Computed values

With DFT-PBE, we obtain for the chromium aluminum nitride CrAl2N3 (#59) (remark: not the ground state) a net moment of 0.5 μB/atom.
With DFT-r2SCAN, we obtain for PtNiCu2 intermetallic (#25) a net moment of 0.2 μB/atom.
With DFT-PBE, we obtain for MnFe2Pd4Ni5 (Pmm2) (-2% biaxial strain in the (001) plane) a net moment of 1.2 μB/atom.
Calculations on FeBC (P-6m2) with DFT (LDA) yield a net moment of 0.9 μB/atom.
Calculations on L10 MnPd (P4/mmm) (+1.8% shear strain between [100] and [001]) with LAK yield a net moment of 0.0 μB/atom.
With PBE+D3(BJ), we obtain for MoReS3Se (#156) a net moment of 0.1 μB/atom.
Calculations on Be12V (I4/mmm) (-0.5% biaxial strain in the (001) plane) with DFT (LDA) yield a net moment of 0.0 μB/atom.
With vdW-DF-C09, we obtain for the chromium vanadium sulfide CrVS4 (#187) (+4.5% shear, axes [11-20] and [0001]) a net moment of 0.1 μB/atom.